Within r²SCAN+rVV10 and r²SCAN, CsErZnSe<sub>3</sub> (#63) is found to have a Raman shift of the strongest line of 199 cm⁻¹, a percentage share of the strongest Raman line in the spectrum's area of 24, a scattering efficiency of the strongest Raman-active phonon of 170 ×10⁻⁹ per cm per sr, a Raman efficiency summed over all modes of 720 ×10⁻⁹ per cm per sr and an average high-frequency dielectric constant ε<sub>∞</sub> of 5.06.
AgAlGeSe<sub>4</sub> (#82) was studied in r²SCAN+rVV10 and r²SCAN, where its Raman shift of the strongest line equals 179 cm⁻¹, its percentage share of the strongest Raman line in the spectrum's area equals 37, its scattering efficiency of the strongest Raman-active phonon equals 3100 ×10⁻⁹ per cm per sr, its Raman efficiency summed over all modes equals 8300 ×10⁻⁹ per cm per sr and its average high-frequency dielectric constant ε<sub>∞</sub> equals 6.60.
Within r²SCAN, Pr<sub>4</sub>O<sub>4</sub>(PO<sub>4</sub>)Cl (#31) is found to have a Raman shift of the strongest line of 309 cm⁻¹, a percentage share of the strongest Raman line in the spectrum's area of 14, a scattering efficiency of the strongest Raman-active phonon of 49 ×10⁻⁹ per cm per sr, a Raman efficiency summed over all modes of 350 ×10⁻⁹ per cm per sr and an average high-frequency dielectric constant ε<sub>∞</sub> of 3.67.
Within r²SCAN+rVV10 and r²SCAN, skippenite (Bi2TeSe2) (R-3m) is found to have a Raman shift of the strongest line of 135 cm⁻¹, a percentage share of the strongest Raman line in the spectrum's area of 39, a scattering efficiency of the strongest Raman-active phonon of 110000 ×10⁻⁹ per cm per sr, a Raman efficiency summed over all modes of 280000 ×10⁻⁹ per cm per sr and an average high-frequency dielectric constant ε<sub>∞</sub> of 18.77.
Within r²SCAN, Ca<sub>2</sub>ZnAsP (#36) is found to have a Raman shift of the strongest line of 120 cm⁻¹, a percentage share of the strongest Raman line in the spectrum's area of 17, a scattering efficiency of the strongest Raman-active phonon of 420 ×10⁻⁹ per cm per sr, a Raman efficiency summed over all modes of 2500 ×10⁻⁹ per cm per sr and an average high-frequency dielectric constant ε<sub>∞</sub> of 8.80.
Within r²SCAN, Mg2AuInS4 (I-42m) is found to have a Raman shift of the strongest line of 262 cm⁻¹, a percentage share of the strongest Raman line in the spectrum's area of 30, a scattering efficiency of the strongest Raman-active phonon of 1200 ×10⁻⁹ per cm per sr, a Raman efficiency summed over all modes of 4200 ×10⁻⁹ per cm per sr and an average high-frequency dielectric constant ε<sub>∞</sub> of 5.57.
Within r²SCAN, kuksite (Pb<sub>3</sub>Zn<sub>3</sub>(TeO<sub>6</sub>)(PO<sub>4</sub>)<sub>2</sub>) is found to have a Raman shift of the strongest line of 85 cm⁻¹, a percentage share of the strongest Raman line in the spectrum's area of 21, a scattering efficiency of the strongest Raman-active phonon of 95 ×10⁻⁹ per cm per sr, a Raman efficiency summed over all modes of 450 ×10⁻⁹ per cm per sr and an average high-frequency dielectric constant ε<sub>∞</sub> of 3.71.
YCuS<sub>2</sub> (#62) was studied in r²SCAN, where its Raman shift of the strongest line equals 316 cm⁻¹, its percentage share of the strongest Raman line in the spectrum's area equals 20, its scattering efficiency of the strongest Raman-active phonon equals 1000 ×10⁻⁹ per cm per sr, its Raman efficiency summed over all modes equals 4900 ×10⁻⁹ per cm per sr and its average high-frequency dielectric constant ε<sub>∞</sub> equals 7.10.
Within r²SCAN+rVV10 and r²SCAN, KHCO3 (P21/c) is found to have a Raman shift of the strongest line of 2738 cm⁻¹, a percentage share of the strongest Raman line in the spectrum's area of 30, a scattering efficiency of the strongest Raman-active phonon of 60 ×10⁻⁹ per cm per sr, a Raman efficiency summed over all modes of 200 ×10⁻⁹ per cm per sr and an average high-frequency dielectric constant ε<sub>∞</sub> of 2.24.
pyrite-type RuS<sub>2</sub> was studied in r²SCAN, where its Raman shift of the strongest line equals 369 cm⁻¹, its percentage share of the strongest Raman line in the spectrum's area equals 57, its scattering efficiency of the strongest Raman-active phonon equals 4500 ×10⁻⁹ per cm per sr, its Raman efficiency summed over all modes equals 7800 ×10⁻⁹ per cm per sr and its average high-frequency dielectric constant ε<sub>∞</sub> equals 14.44.
RbH3FPO4 (Pna21, #33) was studied in r²SCAN, where its Raman shift of the strongest line equals 2607 cm⁻¹, its percentage share of the strongest Raman line in the spectrum's area equals 18, its scattering efficiency of the strongest Raman-active phonon equals 35 ×10⁻⁹ per cm per sr, its Raman efficiency summed over all modes equals 190 ×10⁻⁹ per cm per sr and its average high-frequency dielectric constant ε<sub>∞</sub> equals 2.15.
Within r²SCAN+rVV10 and r²SCAN, KSb2 (C2/m) is found to have a Raman shift of the strongest line of 136 cm⁻¹, a percentage share of the strongest Raman line in the spectrum's area of 49, a scattering efficiency of the strongest Raman-active phonon of 92000 ×10⁻⁹ per cm per sr, a Raman efficiency summed over all modes of 190000 ×10⁻⁹ per cm per sr and an average high-frequency dielectric constant ε<sub>∞</sub> of 13.24.
Experiment gives BN (phase not stated) an electronic permittivity of 4.5 (optical dielectric constant). w-BN was studied in r²SCAN, where its Raman shift of the strongest line equals 1023 cm⁻¹, its percentage share of the strongest Raman line in the spectrum's area equals 46, its scattering efficiency of the strongest Raman-active phonon equals 29 ×10⁻⁹ per cm per sr, its Raman efficiency summed over all modes equals 64 ×10⁻⁹ per cm per sr and its average high-frequency dielectric constant ε<sub>∞</sub> equals 4.46.
Cu<sub>4</sub>Ga<sub>3</sub>AlSe<sub>8</sub> (#1) was studied in r²SCAN, where its Raman shift of the strongest line equals 183 cm⁻¹, its percentage share of the strongest Raman line in the spectrum's area equals 60, its scattering efficiency of the strongest Raman-active phonon equals 11000 ×10⁻⁹ per cm per sr, its Raman efficiency summed over all modes equals 19000 ×10⁻⁹ per cm per sr and its average high-frequency dielectric constant ε<sub>∞</sub> equals 8.77.
Within r²SCAN, MgTa2O6 (P42/mnm) is found to have a Raman shift of the strongest line of 699 cm⁻¹, a percentage share of the strongest Raman line in the spectrum's area of 32, a scattering efficiency of the strongest Raman-active phonon of 190 ×10⁻⁹ per cm per sr, a Raman efficiency summed over all modes of 570 ×10⁻⁹ per cm per sr and an average high-frequency dielectric constant ε<sub>∞</sub> of 4.68.
Within r²SCAN, SrLaGa<sub>3</sub>O<sub>7</sub> (#35) is found to have a Raman shift of the strongest line of 526 cm⁻¹, a percentage share of the strongest Raman line in the spectrum's area of 21, a scattering efficiency of the strongest Raman-active phonon of 56 ×10⁻⁹ per cm per sr, a Raman efficiency summed over all modes of 270 ×10⁻⁹ per cm per sr and an average high-frequency dielectric constant ε<sub>∞</sub> of 3.42.
Within r²SCAN+rVV10 and r²SCAN, MgGaAlSe<sub>4</sub> (#82) is found to have a Raman shift of the strongest line of 132 cm⁻¹, a percentage share of the strongest Raman line in the spectrum's area of 61, a scattering efficiency of the strongest Raman-active phonon of 1500 ×10⁻⁹ per cm per sr, a Raman efficiency summed over all modes of 2400 ×10⁻⁹ per cm per sr and an average high-frequency dielectric constant ε<sub>∞</sub> of 5.41.
In the lab, HfO2 (phase not stated) shows an electronic permittivity of 4 (from refractive index squared). orthorhombic-I HfO<sub>2</sub> was studied in r²SCAN, where its Raman shift of the strongest line equals 363 cm⁻¹, its percentage share of the strongest Raman line in the spectrum's area equals 22, its scattering efficiency of the strongest Raman-active phonon equals 110 ×10⁻⁹ per cm per sr, its Raman efficiency summed over all modes equals 510 ×10⁻⁹ per cm per sr and its average high-frequency dielectric constant ε<sub>∞</sub> equals 4.73.
Within r²SCAN+rVV10 and r²SCAN, Sc2TeS2 (Immm) is found to have a Raman shift of the strongest line of 184 cm⁻¹, a percentage share of the strongest Raman line in the spectrum's area of 77, a scattering efficiency of the strongest Raman-active phonon of 13000 ×10⁻⁹ per cm per sr, a Raman efficiency summed over all modes of 17000 ×10⁻⁹ per cm per sr and an average high-frequency dielectric constant ε<sub>∞</sub> of 8.85.
Within r²SCAN, Cu<sub>2</sub>ZnSiTe<sub>2</sub>Se<sub>2</sub> (#5) is found to have a Raman shift of the strongest line of 179 cm⁻¹, a percentage share of the strongest Raman line in the spectrum's area of 27, a scattering efficiency of the strongest Raman-active phonon of 8600 ×10⁻⁹ per cm per sr, a Raman efficiency summed over all modes of 32000 ×10⁻⁹ per cm per sr and an average high-frequency dielectric constant ε<sub>∞</sub> of 9.77.
Ca<sub>4</sub>Mg<sub>3</sub>H<sub>14</sub> (#189) was studied in r²SCAN, where its Raman shift of the strongest line equals 1269 cm⁻¹, its percentage share of the strongest Raman line in the spectrum's area equals 53, its scattering efficiency of the strongest Raman-active phonon equals 150 ×10⁻⁹ per cm per sr, its Raman efficiency summed over all modes equals 280 ×10⁻⁹ per cm per sr and its average high-frequency dielectric constant ε<sub>∞</sub> equals 4.02.
Within r²SCAN, La<sub>6</sub>WO<sub>12</sub> (#148) is found to have a Raman shift of the strongest line of 285 cm⁻¹, a percentage share of the strongest Raman line in the spectrum's area of 17, a scattering efficiency of the strongest Raman-active phonon of 150 ×10⁻⁹ per cm per sr, a Raman efficiency summed over all modes of 920 ×10⁻⁹ per cm per sr and an average high-frequency dielectric constant ε<sub>∞</sub> of 4.38.
SiPN3 (P21) was studied in r²SCAN, where its Raman shift of the strongest line equals 240 cm⁻¹, its percentage share of the strongest Raman line in the spectrum's area equals 41, its scattering efficiency of the strongest Raman-active phonon equals 100 ×10⁻⁹ per cm per sr, its Raman efficiency summed over all modes equals 240 ×10⁻⁹ per cm per sr and its average high-frequency dielectric constant ε<sub>∞</sub> equals 3.94.
Within r²SCAN, SrYAl<sub>3</sub>O<sub>7</sub> (#35) is found to have a Raman shift of the strongest line of 611 cm⁻¹, a percentage share of the strongest Raman line in the spectrum's area of 9, a scattering efficiency of the strongest Raman-active phonon of 7.7 ×10⁻⁹ per cm per sr, a Raman efficiency summed over all modes of 87 ×10⁻⁹ per cm per sr and an average high-frequency dielectric constant ε<sub>∞</sub> of 3.05.
MgTe (R3m) was studied in r²SCAN+rVV10 and r²SCAN, where its Raman shift of the strongest line equals 239 cm⁻¹, its percentage share of the strongest Raman line in the spectrum's area equals 41, its scattering efficiency of the strongest Raman-active phonon equals 11 ×10⁻⁹ per cm per sr, its Raman efficiency summed over all modes equals 26 ×10⁻⁹ per cm per sr and its average high-frequency dielectric constant ε<sub>∞</sub> equals 4.96.
Cu<sub>2</sub>InAlS<sub>4</sub> (#121) was studied in r²SCAN, where its Raman shift of the strongest line equals 313 cm⁻¹, its percentage share of the strongest Raman line in the spectrum's area equals 60, its scattering efficiency of the strongest Raman-active phonon equals 6400 ×10⁻⁹ per cm per sr, its Raman efficiency summed over all modes equals 11000 ×10⁻⁹ per cm per sr and its average high-frequency dielectric constant ε<sub>∞</sub> equals 6.86.
Y<sub>3</sub>MgAlS<sub>7</sub> (#173) was studied in r²SCAN, where its Raman shift of the strongest line equals 119 cm⁻¹, its percentage share of the strongest Raman line in the spectrum's area equals 19, its scattering efficiency of the strongest Raman-active phonon equals 200 ×10⁻⁹ per cm per sr, its Raman efficiency summed over all modes equals 1100 ×10⁻⁹ per cm per sr and its average high-frequency dielectric constant ε<sub>∞</sub> equals 6.06.
Ag2BeSiTe4 (I-4) was studied in r²SCAN+rVV10 and r²SCAN, where its Raman shift of the strongest line equals 152 cm⁻¹, its percentage share of the strongest Raman line in the spectrum's area equals 44, its scattering efficiency of the strongest Raman-active phonon equals 10000 ×10⁻⁹ per cm per sr, its Raman efficiency summed over all modes equals 23000 ×10⁻⁹ per cm per sr and its average high-frequency dielectric constant ε<sub>∞</sub> equals 9.07.
Measurements on MoO3 (Pnma) find an electronic permittivity of 5.31. beta-MoO<sub>3</sub> (#14) was studied in r²SCAN, where its Raman shift of the strongest line equals 856 cm⁻¹, its percentage share of the strongest Raman line in the spectrum's area equals 52, its scattering efficiency of the strongest Raman-active phonon equals 5000 ×10⁻⁹ per cm per sr, its Raman efficiency summed over all modes equals 9700 ×10⁻⁹ per cm per sr and its average high-frequency dielectric constant ε<sub>∞</sub> equals 5.28.
Within r²SCAN, Bi2GeO5 (Cm) is found to have a Raman shift of the strongest line of 213 cm⁻¹, a percentage share of the strongest Raman line in the spectrum's area of 20, a scattering efficiency of the strongest Raman-active phonon of 210 ×10⁻⁹ per cm per sr, a Raman efficiency summed over all modes of 1000 ×10⁻⁹ per cm per sr and an average high-frequency dielectric constant ε<sub>∞</sub> of 4.52.
Within r²SCAN, Ga<sub>7</sub>AlP<sub>8</sub> (#216) is found to have a Raman shift of the strongest line of 357 cm⁻¹, a percentage share of the strongest Raman line in the spectrum's area of 64, a scattering efficiency of the strongest Raman-active phonon of 440 ×10⁻⁹ per cm per sr, a Raman efficiency summed over all modes of 690 ×10⁻⁹ per cm per sr and an average high-frequency dielectric constant ε<sub>∞</sub> of 9.11.
Within r²SCAN, Sr<sub>7</sub>CaPt<sub>2</sub>O<sub>12</sub> (#155) is found to have a Raman shift of the strongest line of 545 cm⁻¹, a percentage share of the strongest Raman line in the spectrum's area of 31, a scattering efficiency of the strongest Raman-active phonon of 260 ×10⁻⁹ per cm per sr, a Raman efficiency summed over all modes of 850 ×10⁻⁹ per cm per sr and an average high-frequency dielectric constant ε<sub>∞</sub> of 4.23.